Calculations on an O3≡Si• dangling bond near the SiO2/Si(001) interface (3.1 Å into the a-SiO2 layer from interface 1, EF at EV(Si), reference: H2 molecules) with HSE06 (remark: one site in one model; not checked against measurements) yield a formation energy from the H-passivated site (charge +1) of 1.76 eV, a formation energy from the H-passivated site (charge 0) of 2.02 eV and a formation energy from the H-passivated site (charge -1) of 3.54 eV.